Computed values

According to ωB97M-V//r2SCAN+rVV10, the reaction Hf* + THF(g) → Hf(THF)* at a top Hf atom (originally bonded to 4 O and 3 Cl) on m-HfO2(-111) chlorinated to 9.2 Cl per nm² (1.31 nm² cell) (remark: not checked against measurements; includes the strain of a crowded layer; may include a rearrangement of the surface) has a reaction energy of ligand uptake of -1.36 eV.